DFT-HSE06 run on Mg_Ga at the Pt(311)/GaN(101̄0) interface, 2.02×10¹⁴ cm⁻² (remark: an idealized interface; the same calculation in r2SCAN failed its lab check on Si and Ge) finished: relative energy (Ga site in bulk-like GaN vs. main interface site) = 1.76 eV, relative energy (substituting for Ga in atomic layer 3 of GaN, vs. main interface site) = 0.97 eV, energy difference ΔE for Ga-site substitution in the first GaN atomic layer, measured from the main interface site = 0.00 eV
DFT-r2SCAN run on Se substituting for Ge or Si at the interface between Si₀.₅Ge₀.₅ and the Ge(001) substrate, 1.55×10¹⁴ cm⁻² (remark: the alloy is an ordered stand-in) finished: energy difference ΔE for Ge-site substitution in the first Si₀.₅Ge₀.₅ atomic layer, measured from the main interface site = 0.00 eV, ΔE (substituting for Ge in Si₀.₅Ge₀.₅ atomic layer 2, relative to the main interface site) = 0.00 eV, relative energy (Ge site in bulk-like Si₀.₅Ge₀.₅ vs. main interface site) = -0.04 eV
DFT-HSE06 run on La substituting for Ti at the C49-TiSi₂(010)/Si(001) interface, 1.69×10¹⁴ cm⁻² (remark: the contact is strongly strained; a lone dopant may differ; an idealized interface; the same calculation in r2SCAN failed its lab check) finished: substitutional impurity energy on the Ti site in the second atomic layer of C49-TiSi₂, relative to the main interface site = 0.00 eV, energy difference between X_Ti in bulk C49-TiSi₂ and the impurity at the main interface site (bulk minus interface) = 3.51 eV
DFT-HSE06 run on TiSi(010)/Si(110) contact with Sn dopant atoms on interfacial Si sites, 1.59×10¹⁴ cm⁻² (remark: the contact is strongly strained; an idealized interface; the same calculation in r2SCAN failed its lab check) finished: site energy w.r.t. the main interface site (substitutional, bulk-like Si) = 0.80 eV, energy difference ΔE (substitutional site in the 3rd Si atomic plane minus main interfacial site) = 0.69 eV, energy on the substitutional site in the first atomic layer of Si relative to the main interface site = 0.00 eV, relative energy (Si site in bulk-like TiSi vs. main interface site) = 2.40 eV
DFT-HSE06 run on H interstitial at the interface between Si₀.₇₅Ge₀.₂₅ and the Si(001) substrate, 1.69×10¹⁴ cm⁻² (remark: the alloy is an ordered stand-in) finished: energy difference, interstitial in the Si interior minus principal interface site = 0.02 eV, ΔE (main interface site → interfacial interstitial site) = 0.00 eV, E_rel of an interstitial in the Si₀.₇₅Ge₀.₂₅ interior vs. the main interface site = 0.02 eV
DFT-r2SCAN run on WSi₂(110)/Si(001) contact with Al dopant atoms on interfacial Si sites, 1.12×10¹⁴ cm⁻² (remark: an idealized interface; this method failed its lab check) finished: site energy w.r.t. the main interface site (substitutional, bulk-like Si) = 1.41 eV, substitutional impurity energy in the seventh atomic plane of silicon, referenced to the principal interface site = 1.35 eV, energy difference ΔE (substitutional site in the 3rd Si atomic plane minus main interfacial site) = 0.89 eV, energy on the substitutional site in the first atomic layer of Si relative to the main interface site = 0.36 eV, ΔE (substituting for Si in WSi₂ atomic layer 2, relative to the main interface site) = 0.00 eV, relative energy (Si site in bulk-like WSi₂ vs. main interface site) = 0.38 eV
DFT-r2SCAN run on N substituting for Ge or Si at the PtSi(110)/Si₀.₅Ge₀.₅(111) interface, 1.25×10¹⁴ cm⁻² (remark: another sort of site lies lower; an idealized interface; this method failed its lab check) finished: E_rel of an interstitial in the Si₀.₅Ge₀.₅ interior vs. the main interface site = 1.95 eV, relative energy (Ge site in bulk-like Si₀.₅Ge₀.₅ vs. main interface site) = 2.50 eV, E(Ge site, 6th atomic layer of Si₀.₅Ge₀.₅) − E(main interface site) = 2.36 eV, relative energy (substituting for Ge in atomic layer 3 of Si₀.₅Ge₀.₅, vs. main interface site) = 1.82 eV, energy difference ΔE for Si-site substitution in the first Si₀.₅Ge₀.₅ atomic layer, measured from the main interface site = 1.54 eV, energy difference ΔE for Si-site substitution in the first PtSi atomic layer, measured from the main interface site = 0.00 eV
DFT-HSE06 run on Zn substituting for Al, Ga or In at the In₀.₅Al₀.₅P/In₀.₅Ga₀.₅P(001) interface, 1.55×10¹⁴ cm⁻² finished: relative energy (Ga site in bulk-like In₀.₅Ga₀.₅P vs. main interface site) = -0.03 eV, energy with respect to the main interfacial site when substituting for gallium in the fourth atomic layer of In₀.₅Ga₀.₅P = 0.00 eV, ΔE (substituting for Ga in In₀.₅Ga₀.₅P atomic layer 2, relative to the main interface site) = 0.03 eV, relative energy (Al site in bulk-like In₀.₅Al₀.₅P vs. main interface site) = 0.15 eV
DFT-r2SCAN run on S on the shared Ge/Si sublattice at the interface of C49-TiSi₂(010) with Si₀.₅Ge₀.₅(001), 1.62×10¹⁴ cm⁻² (remark: a nearly equal site gives another shift; a lone dopant may differ; an idealized interface; this method failed its lab check) finished: energy difference between X_Si in bulk C49-TiSi₂ and the impurity at the main interface site (bulk minus interface) = 2.52 eV
DFT-r2SCAN run on interfacial B_Ge or B_Si defect in the Si₀.₇₅Ge₀.₂₅/Si(001) heterostructure, 1.69×10¹⁴ cm⁻² (remark: the alloy is an ordered stand-in) finished: site energy w.r.t. the main interface site (substitutional, bulk-like Si) = 0.09 eV, relative energy ΔE (Si site, Si atomic layer 6, main interface site = 0) = 0.08 eV, energy difference ΔE (substitutional site in the 3rd Si atomic plane minus main interfacial site) = 0.04 eV, energy difference ΔE (substitutional site in the 2nd Si atomic plane minus main interfacial site) = 0.03 eV, energy on the substitutional site in the first atomic layer of Si relative to the main interface site = 0.03 eV, ΔE (substituting for Si in Si₀.₇₅Ge₀.₂₅ atomic layer 2, relative to the main interface site) = 0.00 eV
DFT-HSE06 run on Ga- or In-site B at the In₀.₅Ga₀.₅As-on-InP(001) interface, 1.43×10¹⁴ cm⁻² finished: relative energy (In site in bulk-like InP vs. main interface site) = 0.11 eV, relative energy (substituting for In in atomic layer 3 of InP, vs. main interface site) = 0.00 eV, energy difference ΔE for In-site substitution in the first InP atomic layer, measured from the main interface site = 0.00 eV, relative energy (Ga site in bulk-like In₀.₅Ga₀.₅As vs. main interface site) = 0.13 eV
DFT-r2SCAN run on N in place of Si at the interface of TiSi(001) on Si(111), 1.95×10¹⁴ per cm² (remark: another sort of site lies lower; the contact is strongly strained; a lone dopant may differ; an idealized interface; this method failed its lab check) finished: energy difference, interstitial in the Si interior minus principal interface site = 1.54 eV, site energy w.r.t. the main interface site (substitutional, bulk-like Si) = 1.81 eV, relative energy ΔE (Si site, Si atomic layer 6, main interface site = 0) = 1.76 eV, energy difference ΔE (substitutional site in the 3rd Si atomic plane minus main interfacial site) = 1.61 eV, energy on the substitutional site in the first atomic layer of Si relative to the main interface site = 1.03 eV, energy difference ΔE for Si-site substitution in the first TiSi atomic layer, measured from the main interface site = 0.00 eV
DFT-HSE06 run on GaAs/Ge(001) heterojunction with C replacing an interfacial Ge atom, 1.55×10¹⁴ cm⁻² finished: site energy w.r.t. the main interface site (substitutional, bulk-like Ge) = 0.34 eV, energy difference ΔE (substitutional site in the 2nd Ge atomic plane minus main interfacial site) = 0.00 eV
DFT-r2SCAN run on interfacial Sn_Ge or Sn_Si defect in the Si₀.₇₅Ge₀.₂₅/Si(001) heterostructure, 1.69×10¹⁴ cm⁻² (remark: the alloy is an ordered stand-in) finished: ΔE (substituting for Ge in Si₀.₇₅Ge₀.₂₅ atomic layer 2, relative to the main interface site) = 0.01 eV, relative energy (Si site in bulk-like Si₀.₇₅Ge₀.₂₅ vs. main interface site) = 0.01 eV
DFT-HSE06 run on Al substituting for Si at the interface between Ti₃SiC₂(0001) and 4H-SiC(0001), 3.05×10¹⁴ cm⁻² (remark: a lone dopant may differ; an idealized interface; the same calculation in r2SCAN failed its lab check on Si and Ge) finished: E(X_Si, interior of 4H-SiC) − E(X, main interface site) = 1.13 eV, relative energy of the substitutional impurity on the Si site in the third atomic layer of 4H-SiC, referenced to the main interface site = 0.00 eV, relative energy (Si site in bulk-like Ti₃SiC₂ vs. main interface site) = -0.29 eV
DFT-r2SCAN run on magnesium substituted for germanium or silicon at the interface of Ge grown on Si(111), 1.95×10¹⁴ cm⁻² finished: site energy w.r.t. the main interface site (substitutional, bulk-like Si) = 0.96 eV, relative energy ΔE (Si site, Si atomic layer 6, main interface site = 0) = 0.97 eV, energy difference ΔE (substitutional site in the 3rd Si atomic plane minus main interfacial site) = 0.90 eV, energy difference ΔE (substitutional site in the 2nd Si atomic plane minus main interfacial site) = 0.89 eV, energy on the substitutional site in the first atomic layer of Si relative to the main interface site = 0.69 eV, energy on the substitutional site in the first atomic layer of Ge relative to the main interface site = 0.17 eV
DFT-r2SCAN run on Te substituting for Ge or Si at the Si/Si₀.₇₅Ge₀.₂₅(001) interface, 1.66×10¹⁴ cm⁻² (remark: the alloy is an ordered stand-in) finished: relative energy (Si site in bulk-like Si₀.₇₅Ge₀.₂₅ vs. main interface site) = 0.08 eV, relative energy (Ge site in bulk-like Si₀.₇₅Ge₀.₂₅ vs. main interface site) = 0.17 eV, E(Si site, 6th atomic layer of Si₀.₇₅Ge₀.₂₅) − E(main interface site) = 0.05 eV, relative energy (substituting for Si in atomic layer 3 of Si₀.₇₅Ge₀.₂₅, vs. main interface site) = 0.04 eV, ΔE (substituting for Ge in Si₀.₇₅Ge₀.₂₅ atomic layer 2, relative to the main interface site) = 0.02 eV, ΔE (substituting for Si in Si₀.₇₅Ge₀.₂₅ atomic layer 2, relative to the main interface site) = 0.01 eV
DFT-r2SCAN run on B_Si at the Mo(110)/4H-SiC(0001) interface, 1.22×10¹⁴ cm⁻² (remark: a lone dopant may differ; an idealized interface; this method failed its lab check on Si and Ge) finished: E(X_Si, interior of 4H-SiC) − E(X, main interface site) = 1.28 eV, energy difference between the impurity on an Si site in the fifth atomic layer of 4H-SiC and at the main interface site, E_layer 5 − E_interface = 0.94 eV, relative energy of the substitutional impurity on the Si site in the third atomic layer of 4H-SiC, referenced to the main interface site = 0.31 eV, energy of the impurity substituting for Si in the first atomic layer of 4H-SiC, relative to the main interface site = 0.00 eV
DFT-HSE06 run on Se in place of Ge or Si at the interface of C49-TiSi2(010) on Si0.5Ge0.5(001), 1.62×10¹⁴ per cm² (remark: a lone dopant may differ; an idealized interface; the same calculation in r2SCAN failed its lab check) finished: relative energy (Ge site in bulk-like Si₀.₅Ge₀.₅ vs. main interface site) = 2.96 eV, relative energy (substituting for Si in atomic layer 3 of Si₀.₅Ge₀.₅, vs. main interface site) = 1.75 eV, relative energy of the impurity substituting for Si in the first C49-TiSi₂ atomic layer, referenced to the main interface site = 0.00 eV, energy difference between X_Si in bulk C49-TiSi₂ and the impurity at the main interface site (bulk minus interface) = 2.62 eV
DFT-r2SCAN run on Pt substituting for Ti at the C49-TiSi₂(010)/Si(001) interface, 1.69×10¹⁴ cm⁻² (remark: another sort of site lies lower; the contact is strongly strained; an idealized interface; this method failed its lab check) finished: site energy w.r.t. the main interface site (substitutional, bulk-like Si) = 1.60 eV, energy on the substitutional site in the first atomic layer of Si relative to the main interface site = -0.41 eV, relative total energy with the impurity replacing an interfacial Ti atom, main interface site as zero = 0.00 eV, substitutional impurity energy on the Ti site in the second atomic layer of C49-TiSi₂, relative to the main interface site = 0.22 eV, energy difference between X_Ti in bulk C49-TiSi₂ and the impurity at the main interface site (bulk minus interface) = 2.68 eV, energy difference between X_Si in bulk C49-TiSi₂ and the impurity at the main interface site (bulk minus interface) = 0.98 eV
DFT-r2SCAN run on In substituting for Ge or Si at the interface between Si₀.₅Ge₀.₅ and the Ge(001) substrate, 1.55×10¹⁴ cm⁻² (remark: the alloy is an ordered stand-in) finished: relative energy (Ge site in bulk-like Si₀.₅Ge₀.₅ vs. main interface site) = 0.25 eV, relative energy (Si site in bulk-like Si₀.₅Ge₀.₅ vs. main interface site) = 0.22 eV
DFT-r2SCAN run on Si(110)/NiSi₂(110) heterointerface with Se atoms occupying Si sites, 1.59×10¹⁴ cm⁻² (remark: an idealized interface; this method failed its lab check) finished: site energy w.r.t. the main interface site (substitutional, bulk-like Si) = 1.18 eV, energy on the substitutional site in the fifth atomic layer of Si relative to the main interface site = 1.12 eV, energy difference ΔE (substitutional site in the 3rd Si atomic plane minus main interfacial site) = 0.96 eV, energy difference ΔE (substitutional site in the 2nd Si atomic plane minus main interfacial site) = 0.22 eV, energy on the substitutional site in the first atomic layer of Si relative to the main interface site = 0.00 eV, energy difference ΔE for Si-site substitution in the first NiSi₂ atomic layer, measured from the main interface site = 0.21 eV
DFT-HSE06 run on S in place of Si at the interface of Ti5Si3(10-11) on Si(001), 1.69×10¹⁴ per cm² (remark: another sort of site lies lower; the contact is strongly strained; a lone dopant may differ; an idealized interface; the same calculation in r2SCAN failed its lab check) finished: site energy w.r.t. the main interface site (substitutional, bulk-like Si) = 2.42 eV, energy difference ΔE (substitutional site in the 3rd Si atomic plane minus main interfacial site) = 1.20 eV, relative total energy with the impurity replacing an interfacial Si atom, main interface site as zero = 0.00 eV, relative energy (Si site in bulk-like Ti₅Si₃ vs. main interface site) = 0.46 eV
DFT-r2SCAN run on interfacial In on Si lattice sites at the Al(001)/Si(001) contact, 1.69×10¹⁴ cm⁻² (remark: another sort of site lies lower; the contact is strongly strained; a lone dopant may differ; an idealized interface; this method failed its lab check) finished: site energy w.r.t. the main interface site (substitutional, bulk-like Si) = 0.99 eV, relative energy ΔE (Si site, Si atomic layer 6, main interface site = 0) = 0.98 eV, energy difference ΔE (substitutional site in the 3rd Si atomic plane minus main interfacial site) = 0.70 eV, energy difference ΔE (substitutional site in the 2nd Si atomic plane minus main interfacial site) = 0.59 eV, energy on the substitutional site in the first atomic layer of Si relative to the main interface site = 0.00 eV, energy on the substitutional site in the first atomic layer of Al relative to the main interface site = -0.37 eV
DFT-HSE06 run on Tl substituting for Ge or Si at the interface between Si₀.₅Ge₀.₅ and the Ge(001) substrate, 1.55×10¹⁴ cm⁻² (remark: the alloy is an ordered stand-in) finished: site energy w.r.t. the main interface site (substitutional, bulk-like Ge) = -0.01 eV, energy difference ΔE (substitutional site in the 3rd Ge atomic plane minus main interfacial site) = 0.00 eV, energy difference ΔE (substitutional site in the 2nd Ge atomic plane minus main interfacial site) = 0.01 eV, relative energy (Si site in bulk-like Si₀.₅Ge₀.₅ vs. main interface site) = 0.21 eV
DFT-r2SCAN run on In in place of Si at the interface of PtSi(001) on Si(001), 0.84×10¹⁴ per cm² (remark: an idealized interface; this method failed its lab check) finished: site energy w.r.t. the main interface site (substitutional, bulk-like Si) = 1.79 eV, substitutional impurity energy in the seventh atomic plane of silicon, referenced to the principal interface site = 1.79 eV, energy difference ΔE (substitutional site in the 3rd Si atomic plane minus main interfacial site) = 1.28 eV, energy on the substitutional site in the first atomic layer of Si relative to the main interface site = 0.22 eV, ΔE (substituting for Si in PtSi atomic layer 2, relative to the main interface site) = 0.00 eV, energy with respect to the main interfacial site when substituting for silicon in the fourth atomic layer of PtSi = 0.17 eV
DFT-r2SCAN run on NiGe(101)/Ge(111) contact with B dopant atoms on interfacial Ge sites, 1.79×10¹⁴ cm⁻² (remark: an idealized interface; this method failed its lab check) finished: ΔE (main interface site → interfacial interstitial site) = 0.17 eV, relative energy (Ge site in bulk-like NiGe vs. main interface site) = 0.53 eV
DFT-HSE06 run on arsenic substitutional impurity on the silicon site at the interface between SiO₂ and 4H-SiC(0001), 1.74×10¹⁴ cm⁻² (remark: energies inside the oxide are probably several eV too high; an idealized interface; this method failed its lab check) finished: E(X_Si, interior of 4H-SiC) − E(X, main interface site) = -0.02 eV, relative energy of the substitutional impurity on the Si site in the third atomic layer of 4H-SiC, referenced to the main interface site = 0.00 eV, relative energy (Si site in bulk-like SiO₂ vs. main interface site) = 3.08 eV
DFT-HSE06 run on Cl as an interstitial at the interface of Er3Si5(11-21) on Si(001), 1.69×10¹⁴ per cm² (remark: another sort of site lies lower; a nearly equal site gives another shift; a lone dopant may differ; an idealized interface; the same calculation in r2SCAN failed its lab check) finished: energy difference, interstitial in the Si interior minus principal interface site = 3.89 eV, ΔE (main interface site → interfacial interstitial site) = 0.00 eV, E_rel of an interstitial in the Er₃Si₅ interior vs. the main interface site = 2.20 eV
DFT-HSE06 run on Sn substituting for Si at the type-B CoSi₂(111)/Si(111) interface, 1.95×10¹⁴ cm⁻² (remark: the contact is strongly strained; an idealized interface; the same calculation in r2SCAN failed its lab check) finished: site energy w.r.t. the main interface site (substitutional, bulk-like Si) = 0.30 eV, energy difference ΔE (substitutional site in the 3rd Si atomic plane minus main interfacial site) = 0.31 eV, energy difference ΔE (substitutional site in the 2nd Si atomic plane minus main interfacial site) = 0.06 eV, energy on the substitutional site in the first atomic layer of Si relative to the main interface site = 0.00 eV, relative energy (Si site in bulk-like CoSi₂ vs. main interface site) = 0.98 eV
DFT-r2SCAN run on CoSi₂(001) contact on Si₀.₅Ge₀.₅(001) with Ga at the Ge or Si site of the interface, 1.62×10¹⁴ cm⁻² (remark: another sort of site lies lower; the contact is strongly strained; an idealized interface; this method failed its lab check) finished: relative energy (Ge site in bulk-like Si₀.₅Ge₀.₅ vs. main interface site) = 0.48 eV, relative energy (Si site in bulk-like Si₀.₅Ge₀.₅ vs. main interface site) = 0.45 eV, energy at the Si site in the seventh atomic layer of Si₀.₅Ge₀.₅ relative to the main interface site = 0.41 eV, relative energy (substituting for Si in atomic layer 3 of Si₀.₅Ge₀.₅, vs. main interface site) = 0.29 eV, ΔE (substituting for Si in Si₀.₅Ge₀.₅ atomic layer 2, relative to the main interface site) = 0.16 eV, ΔE (substituting for Ge in Si₀.₅Ge₀.₅ atomic layer 2, relative to the main interface site) = 0.15 eV
DFT-r2SCAN run on O_N at the Pd(001)/GaN(0001) interface, 1.42×10¹⁴ cm⁻² (remark: a lone dopant may differ; an idealized interface; this method failed its lab check on Si and Ge) finished: relative energy (N site in bulk-like GaN vs. main interface site) = 1.65 eV, E(N site, 6th atomic layer of GaN) − E(main interface site) = 1.10 eV, energy with respect to the main interfacial site when substituting for nitrogen in the fourth atomic layer of GaN = 0.68 eV, ΔE (substituting for N in GaN atomic layer 2, relative to the main interface site) = 0.00 eV